Calculated properties

Crystal	Symmetry	Functional	Result
PbGe3S4	Pm	r²SCAN+rVV10	effective mass of holes at 15° to the a-axis 0.64 m₀; hole effective mass along the b axis 0.72 m₀; hole eff. mass (15° from ab-plane normal) 3.5 m₀
CaAlPO	No. 26	DFT-r2SCAN	hole effective mass along the c axis 0.55 m₀; hole mass along the a-axis 2.4 m₀; hole effective mass along the b axis 3.0 m₀
Ba2SrAs2	P-3m1	r²SCAN+rVV10	hole eff. mass (ab plane) 2.3 m₀; hole effective mass along the c axis 0.22 m₀
ZrTiIr2Sb2	Pm	DFT-r2SCAN	effective mass of holes at 2° to the a-axis 0.74 m₀; hole eff. mass (2° from ab-plane normal) 0.79 m₀; hole effective mass along the b axis 0.80 m₀
AgPd(BF4)F2	No. 1	DFT-r2SCAN	effective mass of holes at 4° to the a-axis 2.8 m₀; hole mass 4° off the (010) normal 10 m₀
C10H6N2O2	No. 2	r²SCAN+rVV10	effective mass of holes in a direction inclined at 17° to [11−1] 0.98 m₀; effective mass of holes in a direction inclined at 24° to [1−11] 4.5 m₀; effective mass of holes in a direction inclined at 19° to [1−1−1] 5.8 m₀
BaMgGeS4	Fdd2	r²SCAN+rVV10	hole effective mass along the b axis 1.6 m₀; hole effective mass along the c axis 3.0 m₀; hole mass along the a-axis 3.0 m₀
CuC10O2N2H8S2	P-1	r²SCAN+rVV10	hole effective mass at 9° from the a* axis 2.7 m₀; hole effective mass m_h* at 11° from [001] 14 m₀; hole mass 10° off the (010) normal 23 m₀